{"formula": "CsMg4SbAs2", "sg": "P4/mmm", "xc": "r²SCAN+rVV10", "volume [Å³/atom]": 28.3}
{"formula": "PtPoBr2", "sg": "P2_1/m", "xc": "r²SCAN+rVV10", "volume [Å³/atom]": 26.8}
{"formula": "Ba3Au3In8", "sg": "Immm", "xc": "r2SCAN meta-GGA", "volume [Å³/atom]": 28.0}
{"formula": "C15H8BrNS2", "sg": "P-1", "xc": "r²SCAN+rVV10", "volume [Å³/atom]": 11.7}